TiTaW4 (Cmmm), (100) surface, 8.9 Å film by r2SCAN (remark: doubtful) -> density of states within about 0.2 eV of the Fermi level 0.738 states/eV per atom